First-principles data

When a free-standing (001) film of 6 cation layers cut from polar orthorhombic (Pca21) ZrO2 (polar axis c, 1×2 cell, with 2 × (OH⁻ added on the positive face and H⁺ added on the negative face), doped with 1 La for Zr and 1 F for O per 53 Å² cell, dopants in the outermost cation layer at the polarization's positive face) is calculated with PBEsol on r2SCAN+rVV10 geometries (remark: not checked against measurements), the La substitution energy, hexagonal La2O3 and HF consumed and monoclinic ZrO2 and H2O produced is -2.047 eV per La.